Crystal	Symmetry	Theory	Result
Co4MgIn3	P4/mmm	OFR2	DOS near EF (about ±0.2 eV) 0.533 states/eV per atom
In	Im-3m	DFT-PBEsol	DOS near EF (about ±0.2 eV) 0.456 states/eV per atom; Fermi-surface average of vF 15.00 10⁵ m/s; C11 42.94 GPa; C12 43.63 GPa; C44 12.97 GPa